Relaxed structures from a DFT study of a free-standing (010) film of 2 cation layers cut from polar orthorhombic (Pca21) ZrO2; polar axis c, with 2 × (O replaced by 2 F) on each face per 27 Å² cell

They can include metastable forms, forms that only their symmetry keeps from distorting, and reference structures, such as a clean host or a free molecule. Many lattices were held, and may come from another functional. Learned potentials proposed many of the starting structures, and made any amorphous part.

A film (8 F, 4 O and 4 Zr atoms), relaxed in r2SCAN+rVV10:
16
Lattice="5.0847 0 0 0 5.2732 0 0 0 19.6" pbc="T T F"
F 4.321 3.26 6.979
F 1.779 4.649 6.981
F 4.391 0.67 7.781
F 1.849 1.969 7.78
Zr 1.221 0.113 8.617
Zr 3.763 2.527 8.618
O 5.071 3.894 9.577
O 2.529 4.02 9.578
O 2.504 1.256 10.019
O 5.047 1.385 10.02
Zr 1.271 2.751 10.98
Zr 3.814 5.164 10.979
F 3.187 3.308 11.817
F 0.644 4.607 11.816
F 3.265 0.628 12.619
F 0.723 2.017 12.621

A film (8 F, 4 O and 4 Zr atoms), relaxed in r2SCAN+rVV10:
16
Lattice="5.0847 0 0 0 5.2732 0 0 0 19.8" pbc="T T F"
F 0.338 4.679 7.025
F 2.672 3.661 7.519
F 3.022 0.938 7.564
F 0.472 1.851 7.714
Zr 1.373 0.002 8.507
Zr 3.819 2.51 8.725
O 0.085 3.884 9.472
O 2.602 3.998 9.931
O 0.087 1.189 9.989
O 2.622 1.382 10.009
Zr 1.235 2.716 10.999
Zr 4.002 5.102 11.04
F 4.237 3.023 11.66
F 0.906 4.707 11.775
F 3.51 0.318 12.775
F 1.582 2.183 12.758
